Ba3Zn8In3 (Immm) by r²SCAN → imaginary part of the interband dielectric function at 0.5 eV 84, imaginary part of the interband dielectric function at 0.75 eV 61, imaginary part of the interband dielectric function at 1 eV 45, imaginary part of the interband dielectric function at 1.25 eV 39, imaginary part of the interband dielectric function at 1.5 eV 33, imaginary part of the interband dielectric function at 2 eV 20